W on the Hf site with a neighbouring S vacancy in a free-standing 1T-HfS$_{2}$ monolayer
functional: rev-vdW-DF2
remark: depends on the cell's size; not checked against measurements
formation energy when neutral (from bcc W, hcp Hf and α-S): 6.90 eV

Si atom adsorbed on the surface of a freestanding 1T-PtSe$_{2}$ monolayer
functional: HSE06
remark: depends on the cell's size; the same atoms are lower as another defect; a hybrid suits the metal reservoir poorly; not checked against measurements
formation energy when neutral (from diamond-structure Si): 1.17 eV